a parallel bilayer of InSe sliding from AbbA BccB to AbbA CaaC stacking, at +2% biaxial strain, sites lettered from the bottom, anions in capitals | r2SCAN+rVV10 (remark: not checked against measurements) | peak interlayer shear stress 325 MPa | 2D elastic constant C11 of one layer 52.9 N/m | 2D elastic constant C12 of one layer 13.4 N/m
amorphous Si3N4 substrate covered with NH2 at 4.3 per nm² and NH at 4.3 per nm², etch step (*N)Si(OH)3 + H2O(g) → *NH + Si(OH)4(g) (H2O breaking the last Si-N back bond; once the site has reacted with 2 H2O), at the Si atom initially coordinated to three O at 1.62, 1.64 and 1.64 Å and one N at 1.75 Å, breaking the 1.75 Å bond, 1.16 nm² supercell | HSE06-D3(BJ)//r2SCAN+rVV10 with a CCSD(T) cluster correction (remark: not checked against measurements; one patch of a glass that a learned potential made; one site of one small amorphous model; the surface is metastable, as it has a lower form) | adsorption energy before reaction (negative if bound) -0.45 eV
Si(100)-(2×1), with one H on each dimer atom, reaction Si-H* + Ru(EtCp)(dmpd) → Si-Ru(dmpd)* + EtCpH (with further changes of bonds; Ru(EtCp)(dmpd) = (2,4-dimethylpentadienyl)(ethylcyclopentadienyl)ruthenium), 1.18 nm² cell, gas at 10 Pa | transition-state theory on rev-vdW-DF2//r2SCAN+rVV10 (remark: this method missed its lab check on sticking probabilities; a lower path may exist; crowded by its periodic images; other bonds change too; the saddle covers only part of the step; with estimated vibrations) | log10 of the net rate per site in s⁻¹, ignoring competing reactions (150 °C) -12.3 | log10 of the net rate per site in s⁻¹, ignoring competing reactions (250 °C) -10.1 | log10 of the net rate per site in s⁻¹, ignoring competing reactions (350 °C) -8.5 | log10 of the net rate per site in s⁻¹, ignoring competing reactions (450 °C) -7.4
Li⁺ + OAc⁻ ion-pair channel in electron collisions with gas-phase Li(OAc) | ωB97M-V//ωB97X-D3(BJ) (remark: not checked against measurements) | thermochemical threshold energy at 0 K 7.39 eV
monoclinic molybdenum tetraphosphide (MoP4) (C2/c), geometry optimized at the r²SCAN level, axis convention a < c < b | LAK + Boltzmann transport with a constant mean free path (remark: the same calculation in r2SCAN missed its lab check; its Fermi surface is small, so slight doping could change this greatly; a component's sign depends on the scattering that is assumed) | ordinary weak-field Hall coefficient at 295 K (negative if electron-like) (averaged over directions) -116 ×10⁻¹⁰ m³/C
interstitial Cl in amorphous In-Ga-Zn oxide (In:Ga:Zn = 1:4:1), charge -1, as a chloride ion, with Cl bonded to Zn at 2.33 Å, In at 2.71 Å | r2SCAN (remark: a learned potential made the glass) | highest harmonic wavenumber of the defect's atoms, with the host held 267 cm-1 | Bader charge of that Cl -0.67 e
amorphous Al2O3 film surface with an areal OH density of 7.2/nm², reaction C4H7O2* + H* → C3H8 + CO2* at a full inhibitor layer of butanoic acid (bound by nPrCOOH + OH* → C4H7O2* + H2O; 4.5 per nm²), lateral cell area: 1.11 nm² | optB88-vdW//r2SCAN+rVV10 (remark: r2SCAN+rVV10 missed its lab check on layers' densities and losses; one patch of a glass that a learned potential made; the slab has a lower form) | activation barrier 2.46 eV
NiAs-type NiBi (P63/mmc) | RPBE | lattice constant a 4.223 Å | lattice constant c 5.305 Å; vs observed: a = 4.07, c = 5.33 Å (anti-NiAs type, 298 K)
amorphous InGaZnO4 quenched at 3 K/ps, O atom (bonded to 3 In; 3.09 Å from the defect) at an O vacancy holding one H (charge -1; as H on metal; the missing O was bonded to 1 In and 2 Ga; nearest metals Ga at 1.6 Å, In at 1.6 Å, Ga at 2.2 Å, In at 3.1 Å and Ga at 3.6 Å) | LAK on r2SCAN geometries (remark: such values missed their lab check; a learned potential made the glass; metals trap two of the electrons, and in HSE06 such forms are almost never as stable as charge +1) | quadrupole coupling C_Q of ¹⁷O 4.77 MHz
O vacancy decorated with 2 H atoms near the amorphous HfO2/amorphous In2O3 interface, depth in a-In2O3 = 0.6 Å, relative to interface 1 | HISS (remark: one site in one model; one charge is only metastable; the glass itself may hold the carrier; the passivant doesn't stay bonded at the defect; includes a wider rearrangement of the stack; the same calculation in HSE06 missed its lab check) | transition level above valence band of amorphous In2O3 (+4/+2) 3.82 eV
F-bearing a-HfO2 + 0.8 HF(ads)/nm² in a rearranged geometry, lateral cell area of 1.20 nm² | r2SCAN+rVV10 (remark: one patch of a glass that a learned potential made) | mean Bader charge (added F bonded to 2 Hf) -0.76 e | mean F-Hf bond length (added F bonded to 2 Hf) 2.099 Å
gas-phase DEA pathway from Lu(OH)3 to the fragment anion OH⁻ and its neutral counterpart Lu(OH)2 | r2SCAN-D4//ωB97X-D3(BJ) (remark: not checked against measurements) | thermochemical threshold energy at 0 K 3.41 eV